DFT results

HfIrGe [P63mc], (10-10) surface, 11.0 Å film by optB88-vdW (remark: doubtful: the cells may differ in a second way, such as a distortion that only some of them made, so their differences needn't come from the stated change) -> WF 4.61 eV
Nb₂Pd (101) [I4/mcm, no. 140], 7.9 Å film by r²SCAN -> WF 4.12 eV
CuIn₃ (010) [P2₁/m, no. 11], 15.8 Å film by r²SCAN -> WF 4.17 eV
LaZnAl (010) [Pnma, no. 62], 9.3 Å film by PBEsol -> WF 3.43 eV
Ca₂Mn₂P₂N (010) [C2/m, no. 12], 5.5 Å film by PBEsol -> WF 3.82 eV
Ag₂In₃ (100) [C2/m, no. 12], 9.0 Å film by r²SCAN -> WF 4.21 eV
TaNiGe [Pnma], (010) surface, 5.6 Å film by PBEsol -> WF 4.76 eV
CaCuP₂, film, in (100) orientation,, about 10 Å thick (on the ordered crystal's own axes) by PBEsol -> WF 3.89 eV
HfTiSSe₃, Ga atom occupying a Ti lattice site in a sheet, 1 in 6 by r2SCAN+D3(BJ)-ATM -> WF 6.14 eV
RhPtPd2Ga2 [Pmc21], (110) surface, 3.6 Å film by HSE06 -> WF 4.83 eV
Y₃CuGa₂Al₃ (101̄0) [P6̄2m, no. 189], 6.0 Å film by vdW-DF2 -> WF 3.66 eV
SrLa₂Cu₆ (101̄0) [P6/mmm, no. 191], 6.4 Å film by BEEF-vdW -> WF 3.46 eV
Hf₂Fe₃Sn (101̄0) [P6₃/mmc, no. 194], 4.4 Å film by PBEsol -> WF 3.89 eV
Sr2Zr2Sb2OF2 [I4/mmm], (100) surface, 4.3 Å film by BLYP -> WF 2.51 eV
La4PdAg3 [P4/mmm], (110) surface, 5.3 Å film by r²SCAN -> WF 2.69 eV
Fe4CoPt2Ni [P4mm], (110) surface, 9.4 Å film by PBEsol -> WF 4.94 eV